Al4GeC4 (P6_3mc)
functional: r²SCAN+rVV10
calculated Eg^dir: 1.89 eV